* Al(CH<sub>3</sub>)<sub>3</sub>* → Al(CH<sub>3</sub>)<sub>2</sub>* + CH<sub>3</sub>* on Al/Sc-terminated Al<sub>3</sub>Sc(111): rev-vdW-DF2 length of the breaking Al-C bond in the transition state 2.40 Å, imaginary frequency of the transition state (magnitude, rigid slab) 140 cm-1, Q<sub>ads</sub>^TS (Bader, net) -0.72 e, zero-point energy contribution to the forward activation barrier -0.01 eV
* ligand transfer from Al(CH<sub>3</sub>CH(CH<sub>2</sub>)CH<sub>3</sub>)3F* to TaF<sub>4</sub>* giving Al(CH<sub>3</sub>CH(CH<sub>2</sub>)CH<sub>3</sub>)2F* and Ta(CH<sub>3</sub>CH(CH<sub>2</sub>)CH<sub>3</sub>)F<sub>4</sub>* on Al-terminated Al<sub>3</sub>Ta(110): rev-vdW-DF2 (remark: the barrier may be too low, as DFT didn't follow the whole path) length of the breaking Al-C bond in the transition state 2.34 Å, TS C···Ta distance (bond formation) 2.50 Å, imaginary frequency of the transition state (magnitude, rigid slab) 402 cm-1, Q<sub>ads</sub>^TS (Bader, net) -2.33 e, zero-point energy contribution to the forward activation barrier 0.03 eV
* elementary step Al(C<sub>2</sub>H<sub>5</sub>)<sub>3</sub>F* + TiF<sub>3</sub>* → Al(C<sub>2</sub>H<sub>5</sub>)<sub>2</sub>F* + Ti(C<sub>2</sub>H<sub>5</sub>)F<sub>3</sub>* on the Al-terminated (110) surface of γ-TiAl: rev-vdW-DF2 length of the breaking Al-C bond in the transition state 3.18 Å, TS C···Ti distance (bond formation) 2.17 Å, imaginary frequency of the transition state (magnitude, rigid slab) 70 cm-1, Q<sub>ads</sub>^TS (Bader, net) -1.51 e, zero-point energy contribution to the forward activation barrier 0.02 eV
* Al(CH<sub>3</sub>)<sub>3</sub>Br(ads) → Al(CH<sub>3</sub>)<sub>2</sub>Br(ads) + CH<sub>3</sub>(ads) on Mo(321): rev-vdW-DF2 (remark: the saddle is mainly another motion than the bond's breaking) length of the breaking Al-C bond in the transition state 2.04 Å, imaginary frequency of the transition state (magnitude, rigid slab) 68 cm-1, Q<sub>ads</sub>^TS (Bader, net) -0.65 e, zero-point energy contribution to the forward activation barrier -0.03 eV
* formation of CH<sub>3</sub>CH(CH<sub>3</sub>)CH<sub>3</sub>* and Al* from Al(CH<sub>3</sub>CH(CH<sub>2</sub>)CH<sub>3</sub>)* and H* on the Al/Rh-terminated (110) surface of RhAl: rev-vdW-DF2 length of the breaking Al-C bond in the transition state 2.18 Å, TS C···H distance (bond formation) 1.46 Å, imaginary frequency of the transition state (magnitude, rigid slab) 1236 cm-1, Q<sub>ads</sub>^TS (Bader, net) 0.98 e, zero-point energy contribution to the forward activation barrier -0.02 eV
* reaction Al(iPr-amd)(C2H5)* → Al(iPr-amd)* + C2H5* on Al-terminated θ-CuAl2(001), iPr-amd: N,N'-diisopropylacetamidinate: rev-vdW-DF2 (remark: the saddle has no imaginary mode on a rigid slab) length of the breaking Al-C bond in the transition state 2.30 Å, Q<sub>ads</sub>^TS (Bader, net) -1.62 e, zero-point energy contribution to the forward activation barrier -0.04 eV
* reaction Al(N(CH3)2)2(EtCp)* → Al(N(CH3)2)2* + (EtCp)* on Al-terminated RuAl(100): rev-vdW-DF2 length of the breaking Al-C bond in the transition state 3.32 Å, imaginary frequency of the transition state (magnitude, rigid slab) 202 cm-1, Q<sub>ads</sub>^TS (Bader, net) -1.42 e, zero-point energy contribution to the forward activation barrier -0.04 eV
* reaction Al(EtCp)Cl2* → AlCl2* + (EtCp)* on Al/Co-terminated CoAl(110): rev-vdW-DF2 (remark: the program warned about an electronic state) length of the breaking Al-C bond in the transition state 3.37 Å, imaginary frequency of the transition state (magnitude, rigid slab) 35 cm-1, Q<sub>ads</sub>^TS (Bader, net) -0.55 e, zero-point energy contribution to the forward activation barrier -0.02 eV
* Al(CH<sub>3</sub>CH(CH<sub>2</sub>)CH<sub>3</sub>)2(Me-amd)* → Al(CH<sub>3</sub>CH(CH<sub>2</sub>)CH<sub>3</sub>)(Me-amd)* + CH<sub>3</sub>CH(CH<sub>2</sub>)CH<sub>3</sub>* on the Al/Ni-terminated NiAl(110) surface, Me-amd: N,N'-dimethylacetamidinate: rev-vdW-DF2 length of the breaking Al-C bond in the transition state 2.53 Å, imaginary frequency of the transition state (magnitude, rigid slab) 88 cm-1, Q<sub>ads</sub>^TS (Bader, net) -0.31 e, zero-point energy contribution to the forward activation barrier -0.04 eV